{"compound": "low-cristobalite SiO2 (101) facet terminated by single silanols at 4.9/nm²", "system": "Cl atom (in BCl3HHfO2; bonded to Hf; one of 3 alike) of the adsorbed product of the step B-O-H* + HfCl4 → B-O-HfCl3* + HCl (earlier: BCl3 binds at O-H and loses Cl as HCl, then H2O replaces the grafted group's Cl with OH, releasing HCl (twice)), coverage 0.61 × 10¹⁴ cm⁻²", "method": "r²SCAN on r²SCAN+rVV10 geometries", "remark": "the product may have lower forms", "Cl Bader charge (ground state) [e]": -0.60, "atoms-in-molecules (AIM) charge on Cl with the core vacancy present and its charge counted [e]": 0.12, "extra electrons in the adsorbate's Bader volumes with the core hole relative to the ground state (overestimate of charge transfer)": 0.10, "spread of the Cl 2p3/2 initial-state shifts across like atoms (highest minus lowest) [eV]": 0.14}
{"compound": "clean NiAl(110)", "system": "Cl atom (in Cl3Si; bonded to Si, and to Al of the surface) of reacted SiCl4 (split into Cl3Si (on Al and Ni) and Cl (on Al and Ni)), coverage 1.08 × 10¹⁴ cm⁻²", "method": "r²SCAN on r²SCAN+rVV10 geometries", "remark": "other products may be lower", "Cl Bader charge (ground state) [e]": -0.79, "atoms-in-molecules (AIM) charge on Cl with the core vacancy present and its charge counted [e]": -0.11, "extra electrons in the adsorbate's Bader volumes with the core hole relative to the ground state (overestimate of charge transfer)": 0.59}